Calculated properties

r2SCAN meta-GGA run on an O vacancy near the interface of amorphous SiO2 on amorphous InGaZnO4 (model 2), 1.7 Å into the amorphous SiO2 from interface 1 (remark: one site in one model; a metastable level in HSE06; a nearby site is lower; a lower state of another sort isn't counted; includes a wider rearrangement of the stack; the same calculation in HSE06 missed its lab check) finished: transition level above valence band of amorphous InGaZnO4 (+1/0) = 1.09 eV